DFT results

the learned potential PET-MAD, at its own relaxed structure and not DFT's gives Al₃Ru (Pm3̄n, #223) a mean atomic volume of the MLFF-optimized structure of 14.32 Å3/atom, a MLIP formation energy (MLIP-relaxed structures) of -0.455 eV/atom and an energy relative to competing phases from a machine-learning potential at its own optimized geometries of 158 meV atom⁻¹.